DFT results

We ran DFT-HSE06 on the (001) surface plane of TiO(SO4)·H2O [P2_12_12_1] (outermost layer O, subsurface OH, from the bulk band edges) and found that its conduction band minimum below the vacuum level is 4.4 eV.